First-principles data

Formula	System	Functional	Remark	¹⁷O quadrupole coupling C_Q (eQV_zz/h) [MHz]
non-crystalline InGaZnO₄	O atom (bonded to 1 In, 1 Ga and 1 Zn; 3.93 Å from the defect) at an O vacancy (charge +2; the missing O was bonded to 1 In and 2 Ga; nearest metals In at 2.1 Å, Ga at 2.6 Å, Ga at 2.7 Å, Ga at 2.8 Å and Zn at 3.0 Å)	LAK on r2SCAN geometries	such values missed their lab check; a learned potential made the glass; includes a lasting rearrangement of the glass; the sign means little, as η is near 1	-4.01